Crystal & Space group & Case & Functional & Remark & Result & experiment \\
\hline
CoFe & - & slab cut parallel to the (010) plane, about 8 Å thick ({110} on the underlying cubic axes), with Ru for the outermost Fe & PBEsol & - & D(E) averaged from about 0.2 eV below to about 0.2 eV above E$_{F}$ 1.282 states/eV per atom; spin polarisation of the electronic states near the Fermi level -39.83 %; highest spin magnetic moment among all atomic sites 2.611 μ_B & - \\
Al8P3As5 & Cm & neutral As-on-P antisite (site 2 of 3), 32-atom cell & MS2 & - & theoretical width of the largest electronic gap close to E$_{F}$ 1.761 eV; theoretical gap between the highest occupied and lowest unoccupied levels 1.761 eV & - \\
Al$_{2}$O$_{3}$ (11-20) & R3m, no. 160 & 10.6 Å film & PBEsol & - & specific surface energy 1.61 J/m2 & Al2O3 (phase not stated): mean surface energy 0.905 J/m² (face) \\
Hf$_{2}$CSn MAX phase & - & V$_{\mathrm{Hf}}$[0], 32-atom cell, from the pure elements & PBE & doubtful: it includes the strain energy of another functional's geometry & defect formation energy 3.56 eV & - \\
Hf$_{4}$Ti$_{3}$IrSi$_{8}$ & Pm, no. 6 & - & r2SCAN+SOC & - & D(E) averaged from about 0.4 eV below to about 0.4 eV above E$_{F}$ 0.416 states/eV per atom & - \\
GeSi$_{2}$N$_{4}$ (010) & P2$_{1}$/m, no. 11 & 5.9 Å film & HSE03 & - & IP 6.81 eV & - \\
SrCaPb$_{2}$O$_{6}$ & I-42m, no. 121 & - & PBEsol & - & heat of formation -1.77 eV/atom & - \\
Y2ScInN4 & I4/mmm & - & PBE & - & length of lattice vector a 4.768 Å; unit-cell parameter c 9.589 Å & - \\
WMo2Si6 & C222 & (001) surface, 19.7 Å film & r2SCAN & - & vacuum work function 4.13 eV & - \\
ZnCd3Se4 & I-42m & - & MACE-MPA-0+D3(BJ) (machine-learned potential) & doubtful: it relaxed to a cell whose proportions differ from the given one's by over 8% & incompressibility 21 GPa & - \\
tetragonal HfO$_{2}$ & - & N$_{\mathrm{O}}$, under -2% of biaxial strain in the (001) plane, 12.5% N & PBEsol & doubtful & net μ$_{spin}$ per cell 1 μ_B; highest spin magnetic moment among all atomic sites 0.437 μ_B & - \\
ordered Bi$_{2}$S$_{0.5}$Se$_{2.5}$ & C2/m, no. 12 & ultrathin sheet, 1 layer & HSE06@PBE & - & theoretical E$_{g}$ (direct) 1.745 eV & - \\
Li$_{2}$Te & - & slab cut parallel to the (111) plane, about 11 Å thick & HSE03 & - & IP 5.01 eV & - \\
Al6InGeP6As2 & P1 & far pair & CHGNet 0.3.0 (machine-learned potential) & - & pair association energy (negative favors association) 0.004 eV & - \\
CrTiHfN$_{3}$ & Imm2, no. 44 & V$_{\mathrm{Cr}}$[0], 30-atom cell, from the pure elements & r2SCAN+rVV10 & doubtful: it includes the strain energy of another functional's geometry & defect formation energy 0.40 eV & - \\
PdZnAl4 & I222 & Ga substituting for Zn, under -1.2% of biaxial strain in the (100) plane, 1 in 4 & PBE & - & substitution energy E$_{sub}$ 0.19 eV & - \\